Simulation summary

| compound | space group | case | functional | result |
|---|---|---|---|---|
| LiSm2FeO6 | R-3 | - | r2SCAN+U | mean Bader basin volume (Li) 2.6 Å³; mean Bader basin volume (Sm) 14.6 Å³; mean Bader basin volume (Fe) 5.9 Å³; mean Bader basin volume (O) 11.5 Å³ |
| V₄CoRu₅ | P4/mmm | Mössbauer hyperfine parameters of 99Ru | r2SCAN | mean isomer shift against Ru metal 0.03 mm/s |
| CuCrTiS₄ | P2 | - | r2SCAN shifted to the HSE06 gap | computed onset above band gap 0.13 eV; onset of direct absorption at 10 per μm 1.49 eV; direct absorption at 589 nm 39 per μm; efficiency of an ideal solar cell 0.5 μm thick by direct absorption 28.1 % |
| Ba₂Mo₂N₅ | C2/m | - | r2SCAN | daylight through a 10 nm film 59 %; width of hyperbolic range 0.59 eV; mean interband ε2 from 800 to 2500 nm 1.4 |
| KMnNpO₆ | P312 | - | r2SCAN | distance to the next valence band of its spin 0.02 eV |
| SrPd2Al3 | Cmcm | - | r2SCAN | elastic constant (C44) 54.9 GPa; elastic constant (C55) 38.7 GPa; elastic constant (C66) 36.2 GPa |
| Ba₂CuAu₆Ge | R3̄m | - | r2SCAN | formation energy -0.49 eV per atom |
| YScMgCo | P4mm | - | r2SCAN | interband ε2 (0.5 eV) 49; interband ε2 (0.75 eV) 49; interband ε2 (1 eV) 31; interband ε2 (1.25 eV) 20; interband ε2 (1.5 eV) 18; interband ε2 (2 eV) 16 |